Al2Se3 [P2_1, monoclinic] by HSEsol => calculated Eg 2.92 eV; vs measured: Al2Se3 (defect wurtzite, P63mc): band gap = 3.1 eV (300 K)
Cs4HfTe4 [P-43m, cubic] by DFT (PBE) => average volume per atom 52.6 Å3/atom
Mn11SiO24 [P2] by r2SCAN+U => incompressibility 236 GPa
KCuSb2TeSe3 [Cmcm, orthorhombic] by r2SCAN+rVV10 => average volume per atom 27.2 Å3/atom
Cs2PdPb4 [I4/mcm, tetragonal] by r2SCAN+rVV10 => magnetic moment 0.05 μ_B/atom
AuTlSb [Pnma] by DFT (r2SCAN) => E_f -0.03 eV per atom
AuMo2S4Br [Pmm2, orthorhombic] by r2SCAN+rVV10 => E_f -0.74 eV per atom
ZnCoMn2O4 [P-42m] by r2SCAN+U => calculated Eg 0.96 eV
orthorhombic BaF2 [Pnma, orthorhombic] by hybrid DFT (HSE06) => calculated direct gap Eg^dir 9.12 eV; vs measured: BaF2 (fluorite, Fm-3m): smallest direct gap = 11.0 eV (single crystal, Γ15-Γ1 interband transition, above exciton peak, reflection spectra)
Ba2RhNbSe6 [P-3m1, trigonal] by r2SCAN+rVV10 => E_f -1.41 eV per atom
Li5Ti4F18 [R-3, rhombohedral] by DFT (r2SCAN) => E_f -3.42 eV per atom
MgHfS3 [Fddd, orthorhombic] by DFT (r2SCAN) => E_f -1.73 eV per atom
RbPdAuCl4 [P-1, triclinic] by DFT (r2SCAN) => ρ 4.12 g/cm^3, decomposition energy (negative if stable) 75 meV per atom, atomization energy per atom 2.91 eV per atom
Li6SiS4I2 [P1, triclinic] by DFT (r2SCAN) => calculated Eg 3.75 eV
RbTiCl4 [Cmc2_1, orthorhombic], bands: r2scan by DFT (r2SCAN) => frontier d-electron bandwidth W 0.74 eV, dominant hopping parameter t for the frontier d bands 0.111 eV, number of dimensions spanned by the strong hopping paths 2, spread of the on-site energies of the frontier d orbitals 0.13 eV
Sc2TiIr5B2 [P4/mbm, tetragonal] by DFT (r2SCAN) => E_f -0.97 eV per atom
La2O2S [Pnnm, orthorhombic] by DFT (r2SCAN) => calculated direct gap Eg^dir 3.26 eV
Tl2SiTeO6 [R3] by r2SCAN+rVV10 => incompressibility 44 GPa
K2Se2S [Cmc2_1, orthorhombic] by hybrid DFT (HSE06) => calculated Eg 1.81 eV
Rb3VF6 [R-3m, rhombohedral] by r2SCAN+U => average volume per atom 19.4 Å3/atom
TlAsF6 [R-3, rhombohedral] by an optimally tuned hybrid with spin-orbit coupling => calculated Eg 8.96 eV
HfRe2B2C [P4/mmm, tetragonal] by DFT (r2SCAN) => average volume per atom 11.9 Å3/atom
Cs3InH6 [C2/m, monoclinic], compare: mixture by RPBE => volume calculated with the RPBE functional 25.81 Å3/atom, RPBE enthalpy of formation ΔHf at 0 K -0.010 eV per atom
CsZnScS3 [Cmcm, orthorhombic] by r2SCAN+rVV10 => ρ 3.82 g/cm^3, decomposition energy (negative if stable) -18 meV per atom, atomization energy per atom 4.35 eV per atom